Cu₄HfY (space group P4/mmm)
functional: r2SCAN
bulk resistivity at room temperature: 22.9 uOhm cm

InAl₂P₃ (space group P6₃22), -2.4% biaxial strain in the (10-10) plane
functional: r2SCAN+rVV10
N(E) within ~0.4 eV of E_F: 0.242 states/eV per atom
E_strained − E_unstrained: 11.61 meV per atom
avg. in-plane stress (+ = tension): -4.604 GPa